r2SCAN+rVV10, with independent particles gives Sb₃TeSe₃ in I-43m a film extinction coefficient at 193 nm of 1.38 and a film refractive index at 193 nm of 1.03.
r2SCAN+U with the gap of HSE06, with independent particles gives YMoO₃ in Pnma a film extinction coefficient at 193 nm of 0.97 and a film refractive index at 193 nm of 2.79.